First-principles data

formula	system	theory	remark	result
unsupported 6-cation-layer (010) slab cleaved from ferroelectric o-Hf$_{0.5}$Zr$_{0.5}$O$_2$ (Pca21)	polar axis c, Hf and Zr in alternate planes, 2×1 cell, bare, doped with 2 La for Hf and 1 O vacancy per 53 Å² cell, dopants in the second cation layer	r²SCAN+rVV10	not checked against measurements; includes a move of the O vacancy to the surface	average bond-vector distortion on doping, cation layer 1 counted from the dopant side 0.69 Å; average bond-vector distortion on doping, cation layer 2 counted from the dopant side 0.67 Å; average bond-vector distortion on doping, cation layer 3 counted from the dopant side 0.44 Å; average bond-vector distortion on doping, cation layer 4 counted from the dopant side 0.27 Å; average bond-vector distortion on doping, cation layer 5 counted from the dopant side 0.12 Å; average bond-vector distortion on doping, cation layer 6 counted from the dopant side 0.04 Å
AlN	Y-Zr pair ($\mathrm{Y_{Al}}$–$\mathrm{Zr_{Al}}$), charge -1, spin 1, about Cs symmetry, nucleus: Al with 4 N at 1.83 to 1.90 Å, 3.2 Å from the atom with the most spin, mean of 2 alike	r²SCAN on HSE06 geometries	sensitive to the k-mesh; the isotropic part lacks core polarization	isotropic component of the aluminum-27 hyperfine interaction 14.7 MHz; axial part b of the aluminum-27 hyperfine interaction (A∥ = A$_{iso}$ + 2b) 0.88 MHz
hydroxylated ($\bar{1}$11)-oriented monoclinic HfO$_2$ surface with 2.3 × 10¹⁴ terminal and 2.3 × 10¹⁴ bridging OH per cm²	band of the antisymmetric Si-C stretch of CH3 bonded to Si (mixed with the rock of CH3 bonded to Si; 2 modes per cell) at the reacting site after the step O-H* + SiMe3(NMe2) → O-SiMe3* + HNMe2, A$_{cell}$ = 1.3 nm²	GGA-PBEsol	such values missed their lab check in r2SCAN+rVV10; the product may have lower forms	intensity-weighted mean harmonic frequency 660 cm^-1
tetragonal rutile SnO$_2$	substitutional Cu impurity at the Sn site ($\mathrm{Cu_{Sn}}$), q = -1, S = 2/2, without phonon–carrier scattering, n$_{def}$ = 1×10²⁰ cm⁻³	PBEsol (partly with r²SCAN force constants) + T-matrix and Boltzmann transport	the same calculation in r2SCAN missed its lab check on dopants that give free carriers; the defect's scattering is probably a little low; leaves out scattering by the defect's spin or reorientation	average phonon-defect scattering rate at 1.5 THz due to force-constant changes only 0.47 ns⁻¹; average phonon-defect scattering rate at 2 THz due to force-constant changes only 1.7 ns⁻¹; average phonon-defect scattering rate at 3 THz due to force-constant changes only 34 ns⁻¹; average phonon-defect scattering rate at 4 THz due to force-constant changes only 53 ns⁻¹; average phonon-defect scattering rate at 6 THz due to force-constant changes only 66 ns⁻¹; average phonon-defect scattering rate at 8 THz due to force-constant changes only 64 ns⁻¹
a-GaZnO (Ga:Zn = 1:5)	O atom (neighbours Zn at 1.80 Å (which has 3 O), Ga at 1.91 Å (4 O), Zn at 2.08 Å (4 O); 2.21 Å from the defect) at an O vacancy (charge +2; the missing O was bonded to 1 Ga and 3 Zn; nearest metals Ga at 2.0 Å, Zn at 2.1 Å, Zn at 2.6 Å, Zn at 2.7 Å and Ga at 3.2 Å), broadening of 1 eV, energy axis shifted so the ZnO peak matches experiment	r²SCAN with half a core hole	such values missed their lab check; a learned potential made the glass	photon energy at which the O K-edge absorption cross section first reaches 0.25 Mb 531.50 eV; O K-edge absorption centroid position in the 528–548 eV window 538.96 eV; oxygen K-edge absorption peak energy (1st of 4 peaks) 533.2 eV; O K-edge XAS peak position (peak 2 of 4) 535.6 eV; energy position of peak 3 of 4 in the O K-edge absorption spectrum 543.3 eV; O K-edge XAS peak position (4th of 4 peaks) 546.7 eV
initially bare 4H-SiC(11-20), after adsorbing 18.6 H per nm²	1.07 nm² cell	r²SCAN+rVV10	a rebuilt layer, which a real surface needn't reach; from a provisional projection	mean H-C ICOHP for added H bonded to 1 C -8.38 eV; mean H-C bond order (ICOBI) for added H bonded to 1 C 0.90
AlAs	Si-Te pair ($\mathrm{Si_{Al}}$–$\mathrm{Te_{As}}$), net charge 0 e	r²SCAN	such values missed their lab check, which had only other elements; one k-point can split like atoms by about 0.3 eV	initial-state Al 2p core-level shift (CLS) in binding energy vs. pristine bulk, mean over 3 atoms 3.9 Å from the defect centre 0.15 eV; initial-state Al 2p core-level shift (CLS) in binding energy vs. pristine bulk, mean over 2 atoms 4.0 Å from the defect centre 0.07 eV; initial-state Al 2p core-level shift (CLS) in binding energy vs. pristine bulk, mean over 3 atoms 4.2 Å from the defect centre -0.11 eV
the reaction SiH2CH3* → CH3* + SiH2* on Si/Ti-terminated C54-TiSi2(131) (axes a < b < c)	-	r²SCAN+rVV10//rev-vdW-DF2	not checked against measurements	reaction energy E$_{rxn}$, non-interacting separate adsorbates 0.10 eV